We ran r2SCAN on the (110) surface plane of calcium palladium nitride Ca3PdN (space group Pm-3m, cubic) and found that its workfunction is 2.56 eV.